DFT results

Formula	Symmetry	System	Theory	Remark	Result
ε-gallium selenide	-	substitutional Cd on the Se site (CdSe) (site 2 of 2), 1 in 16	rVV10	doubtful	substitution energy 2.39 eV
Ta3Ti2V2C7 (tantalum titanium vanadium carbide)	R-3m	substitutional Ge on the C site (Ge_{C}) (next to 3 Ta and 3 Ti), 14.3% Ge	r2SCAN+D3(BJ)	-	mean density of states in a window of roughly ±0.4 eV centred on E_F 0.407 states/eV per atom
La-Ir-Al compound LaIr2Al2	P4/nmm	-	PET-OMat-S (machine-learned potential)	-	bulk elastic modulus 126 GPa
Sc4SbTe3	I4/mmm	(100) surface, 14.5 Å film	r2SCAN+SOC	doubtful: it includes the strain energy of another functional's geometry	γ_surf 0.39 J m-2